Simulation summary

| compound | system | functional | C–C bond length in the adsorbate [angstrom] | longest aluminum-chlorine bond length in the adsorbate [angstrom] |
|---|---|---|---|---|
| Al(Me-amd)Cl2 adsorbed on Al/Cu-terminated η2-CuAl(001) (axes b < c < a) | Me-amd: N,N'-dimethylacetamidinate | rev-vdW-DF2 | 1.51 | 2.28 |